DFT results

* melt-quenched amorphous Si:H (35 at.% H, mass density 2.253 g cm⁻³): r²SCAN with HSE06's shift (remark: a learned potential made the glass; this method failed a lab check: refractive index) index of refraction (n) for 633 nm light 3.785
* melt-quenched amorphous silicon lanthanum oxide (La/(Si+La) = 0.07): r²SCAN with HSE06's shift (remark: a learned potential made the glass) index of refraction (n) for 633 nm light 1.493